Computed values

OH-terminated α-cristobalite SiO₂(101) with 4.9 OH nm⁻² as single silanols, reaction O-H* + SiF4 → O-SiF3* + HF (first ligand exchange), simulation box cross-sectional area: 1.63 nm2 by HSE06-D3(BJ)//r2SCAN+rVV10 with a ωB97M-V cluster correction (remark: r2SCAN+rVV10 missed its lab check on barriers) => activation energy E_a measured from the adsorbed state 0.88 eV, energy of the activated complex with the isolated reactants taken as zero 0.54 eV, reverse barrier height measured from the adsorbed product state 0.88 eV, overall kinetic barrier (largest E_later − E_earlier over all pairs of states, counting desorption) 0.88 eV
hexagonal La₂O₃, Zr–vacancy complex (Zr_La–V_O), charge +2, spin 1/2, on the O site with 4 La at a mean 2.39 Å, about C3v symmetry, nucleus: Zr with 6 O at 2.14 to 2.18 Å, part of the defect, 4.04 Å from the atom with the most spin by hybrid DFT (HSE06) (remark: hardly checked against measurements for such a metal; the isotropic part is numerically unsure by about 3 MHz; the isotropic part lacks core polarization) => a_iso(⁹¹Zr) 4.67 MHz